Calculated properties

4H-carborundum, defect pair of magnesium replacing silicon and a vacancy on the carbon sublattice (Mg(Si)–V(C)), 4H polytype, charge +1, spin 1/2, on the hexagonal site of Si and the quasi-cubic site of C, about C1 symmetry, nucleus: C with 4 Si at 1.88 to 1.89 Å, 2.91 Å from the atom with the most spin, the 3rd highest in isotropic coupling's size of 3 such / HSE06 / principal ¹³C hyperfine coupling constant of smallest magnitude: 5.67 MHz / ¹³C hyperfine principal value A2 (intermediate in magnitude): 5.93 MHz / ¹³C hyperfine tensor eigenvalue with the largest absolute value: 23.7 MHz / core-polarization correction to the ¹³C Fermi-contact hyperfine coupling: -6.40 MHz